Simulation summary

With DFT-PBEsol, we obtain for the Sr<sub>3</sub>Au<sub>2</sub>Ga<sub>4</sub>(010) surface in C2/m (6.7 Å slab) a vacuum work function of 3.30 eV. With DFT (r2SCAN), we obtain for Fe<sub>7</sub>Pt<sub>6</sub>Pd in P4/mmm a density of states N(E) averaged over approximately E<sub>F</sub> ± 0.4 eV of 0.599 states/eV per atom, a spin polarization near E<sub>F</sub> of -51.92 % and a largest atomic spin magnetic moment of 3.198 Bohr magnetons. With PBEsol+DMFT, we obtain for L10 NiFe in P4/mmm a highest long-lived on-site d-electron moment in the paramagnetic (PM) phase of 2.084 Bohr magnetons and a maximum short-time (τ = 0) d-shell moment of 2.502 Bohr magnetons. Calculations on Mg<sub>6</sub>SeS<sub>5</sub> in Pm with hybrid DFT (HSE06) yield a mean atomic volume of 23.2 Å3/atom. With DFT-PBEsol, we obtain for S<sub>P</sub> in SrFe<sub>2</sub>P<sub>4</sub> in I4/mmm (substitution level 1/16) a substitution energy E<sub>sub</sub> of 0.16 eV. With rev-vdW-DF2, we obtain for AlIn7Se8 in Cm a formation energy per atom of -0.51 eV per atom. With r2SCAN+D3(BJ), we obtain for Sb<sub>Te</sub> in ZrNbSe<sub>2</sub>Te<sub>2</sub> in P2/m (substitution level 1/8) a lattice parameter along the a axis of 6.450 Å, a cell parameter along the b axis of 3.688 Å, a c lattice constant of 6.564 Å, an average bond length at the dopant site (3 nearest neighbors) of 2.855 Å and a per-atom volume change ΔV/V<sub>0</sub> of -0.744 %. Calculations on La10N2O4Se7S in Cm with DFT (r2SCAN) yield a mean atomic volume of 23.6 Å3/atom. Calculations on Cu substituting for Hf in tetragonal SrHfO3 in I4/mcm (1 in 6) with DFT (r2SCAN) yield a lattice parameter along the a axis of 5.699 Å, a c lattice constant of 8.155 Å, an average bond length at the dopant site (6 nearest neighbors) of 1.959 Å and a per-atom volume change ΔV/V<sub>0</sub> of -3.175 %. With DFT-PBEsol, we obtain for the (100) surface plane of tetragonal PdBaGeSi2 in I4mm (4.4 Å slab) a calculated band-gap energy of 0.00 eV. With DFT-PBEsol, we obtain for a neutral Au vacancy (next to 6 Au and 8 Zn) in NiAu4Zn3 in P4/mmm (32-atom cell, from the pure elements) a defect formation energy of 0.69 eV. Calculations on Ir<sub>2</sub>Si in Pnma with DFT (r2SCAN) yield a lattice parameter along the a axis of 5.280 Å, a cell parameter along the b axis of 3.984 Å and a c lattice constant of 7.671 Å. Calculations on S<sub>C</sub> in MAX-phase niobium gallium carbide (substitution level 1/8) with DFT-PBEsol (remark: doubtful) yield a substitution energy E<sub>sub</sub> of 1.22 eV. With hybrid DFT (HSE06), we obtain for the zircon scandium vanadate(110) surface (7.2 Å slab) an IP of 8.73 eV. Calculations on the (110) surface of Mg3Sc4Rh in P4/mmm (4.6 Å film) with DFT (r2SCAN) yield a vacuum work function of 3.28 eV. With BLYP, we obtain for the ordered Sn<sub>0.25</sub>Ge<sub>0.75</sub>(11-20) surface in R-3 (10.3 Å slab) a vacuum work function of 4.25 eV. With HSE06+D3, we obtain for a 2D sheet of Hf<sub>2</sub>SnSe<sub>5</sub>Te in Cm (layer count 1) (remark: doubtful) an IP of 5.82 eV. Calculations on the (110) surface of Ba5Ag in P4/mmm (8.8 Å film) with DFT (r2SCAN) yield a vacuum work function of 2.29 eV. Calculations on Ge substituting for Al (site 2 of 4) in Al2TeSe in P3m1 (1 in 16) with DD-PBE0 (remark: doubtful) yield a cell spin magnetic moment of 0.500 Bohr magnetons and a largest atomic spin magnetic moment of 0.103 Bohr magnetons. With PBEsol0, we obtain for Sc<sub>Sr</sub> in Sr<sub>2</sub>OsO<sub>6</sub> in P-3 (substitution level 1/6) a calculated max. energy gap near E<sub>F</sub> of 1.537 eV, a calculated energy of the lowest unoccupied state relative to the highest occupied state of 0.537 eV, a cell spin magnetic moment of 1 Bohr magnetons and a largest atomic spin magnetic moment of 0.264 Bohr magnetons. Calculations on the Ti<sub>6</sub>CSb<sub>2</sub>(101) surface in Fm-3m (19.1 Å slab) with DFT (r2SCAN) yield a vacuum work function of 4.02 eV. With SevenNet-0 (machine-learned potential), we obtain for C substituting for O in SrCu7O12 in Im-3 (1 in 24) a substitution energy E<sub>sub</sub> of 1.45 eV. With r2SCAN+D3(BJ), we obtain for Pd<sub>Mg</sub> in chalcopyrite magnesium silicon arsenide (substitution level 1/16) a substitution energy E<sub>sub</sub> of 1.79 eV. With TM, we obtain for the (100) surface of KLiS in P4/nmm (8.5 Å film) an IP of 3.96 eV.